First-principles data

| formula | space group | theory | states at the Fermi level [per eV per atom] |
|---|---|---|---|
| ZrNiPdAl | P-3m1 | r2SCAN | 0.63 |
| Ca5Mg4Ga | P4/mmm | r2SCAN | 0.72 |